DFT results

the Co(CH2CHCH2)(CO)3 + AlI3 → CoI(CO)3 + Al(CH2CHCH2)I2 ligand-exchange transition state in the gas phase (step 1 of 2 on the singlet surface) was studied in ωB97X-D3(BJ), where its Co–C distance (bond broken in the reaction) equals 2.01 Å, its MBO of the Co–C bond that breaks in the reaction equals 1.62, its Al–I distance (bond broken in the reaction) equals 2.49 Å, its MBO of the Al–I bond that breaks in the reaction equals 1.10, its Co–I separation for the bond created by the reaction equals 4.01 Å and its Mayer bond order for the cobalt–iodine bond established in the course of the reaction equals 0.00.
Within ωB97X-D3(BJ), an intermediate of the gas-phase reaction CoCp(CO)2 + Si(OH)(OSiH3)3 → Co(OH)(CO)2 + Si(OSiH3)3(cyclo[CHCHCHCHCH]) (singlet, with both the old and the new bonds, off the path; second reactant: a molecular model of a lone silanol; surface modeled: silica) is found to have a Co–C distance (bond broken in the reaction) of 2.04 Å, a MBO of the Co–C bond that breaks in the reaction of 2.39, a Si–O distance (bond broken in the reaction) of 1.90 Å, a MBO of the Si–O bond that breaks in the reaction of 0.71, a Co–O separation for the bond created by the reaction of 2.00 Å and a Mayer bond order for the cobalt–oxygen bond established in the course of the reaction of 0.47.